Computed values

Formula	Case	Functional	Remark	pre-reaction adsorption energy (negative = favorable) [eV]	Reaction energy from separated reactants to product [eV]
β-Si3N4(0001) with 6.0 F and 6.0 NH per nm²	etch step H(g) → H (on the site's own Si), with the surface's N-Si parted (the first reaction of H• near the Si-N back bond (to *NH) of (*N)2(*NH)SiF), 1.50 nm² cell	rev-vdW-DF2//r2SCAN+rVV10	not checked against measurements	-0.09	0.91